First-principles data

With r²SCAN+rVV10 with HSE06 band edges, we obtain for a tellurium self-interstitial in MgCdTe2 [P-4m2] a no-phonon line energy for electron trapping by the defect in charge state +1 of 2.01 eV, a Franck-Condon shift dFC for capture of an electron by a center of charge +1 of 0.26 eV, a mean energy of the phonons coupled to electron capture by a center of charge +1 of 21 meV, a HR factor S, lower limit (e⁻ capture, charge state +1) of 12.5, a configuration-coordinate crossing-point barrier for electron capture by the +1 charge state of 2.99 eV and a peak photon energy emitted if electron capture by the +1 charge state is radiative of 1.75 eV.
With DFT-r2SCAN, we obtain for La2MgPd4Al3 (112) [P-4m2] (Al-terminated, with Pd beneath) a tensile surface stress τ averaged over in-plane directions of 1.0 N/m.
Calculations on the (011) facet of BaCuO2(O2) [P-1] (BaO-terminated, with O beneath, from the bulk band edges) with DFT-r2SCAN yield a VBM depth below vacuum of 4.52 eV.
Calculations on a random alloy of Zn0.857Pb0.143Te [F-43m] with r²SCAN+rVV10 (remark: The cell didn't keep the structure that is given, since its atoms moved up to 1.4 Å from their sites, so its values are those of a distorted form) yield an atomic volume of 29.7 Å³/atom.
Calculations on the (111) surface of Cr3Al [Pm-3n] (ending in half a plane of Al over 3 Cr) with DFT-r2SCAN yield a surface energy σ of 1.97 J/m^2.
Calculations on a beryllium-on-aluminum substitution paired with a carbon-on-arsenic substitution in zinc-blende aluminum arsenide [F-43m] with DFT-HSE06 yield an association energy for EF = Ev + Eg/2 (> 0 is attractive) of -0.79 eV and an association energy for n-type limit, EF = Ec (> 0 is attractive) of -0.79 eV.
Calculations on F on S's site in BiAl2S4 [P4/nnc] with r²SCAN with HSE06 band edges yield a 0–0 transition energy for hole capture starting from charge state 0 of 2.33 eV, a Franck–Condon shift for hole capture at charge 0 of 0.92 eV, an average vibrational quantum for hole capture by a center of charge 0 of 25 meV, a lower bound on the HR factor for hole capture at charge 0 of 37.1, a ΔEb (classical, nonradiative hole capture, q = 0) of 0.54 eV and a free-to-bound emission peak (radiative hole capture, initial q = 0) of 1.41 eV.
With DFT-r2SCAN, we obtain for the (112) facet of trinickel phosphide (Ni3P) [Cmcm] (NiP-terminated, with 2 Ni beneath) a surface energy σ of 1.77 J/m^2.
Calculations on the (11-20) facet of potassium tetrabromogallate (KGaBr4) [R3c] (terminated by a half layer of Br, with a half layer of Br and K beneath, from the bulk band edges) with r²SCAN+rVV10 yield a VBM depth below vacuum of 7.41 eV.
With DFT-r2SCAN, we obtain for N migration by the interstitial mechanism in ZnS (zinc-blende, charge -1) (remark: this method missed its lab check) an activation energy for 3D migration of 1.49 eV.
With r²SCAN+U, we obtain for a neutral vacancy on the vanadium sublattice in SrV13O18 [P1] (site 1a at 0.92 0.81 0.49, V-rich) an energy of formation of 1.38 eV.
With r²SCAN with HSE06 band edges, we obtain for In on Zn's site in ZnAl2S4 [Fd-3m] (in the growth that favours it most) an E_form (EF at midgap) of -0.01 eV.